We ran vdW-DF-cx on TlTe [R3m] and found that its crystal density is 7.57 g cm⁻³ and its density of states at the Fermi level is 0.15 per eV per atom. Experiment gives TlTe (tetragonal, I4/mcm) a density of 8.42 g/cm³.